Compound  Symmetry  Method  Volume per atom [Å3/atom]
Cd$_{3}$Sn$_{2}$SeTe$_{4}$  #107  DFT-r2SCAN  28.8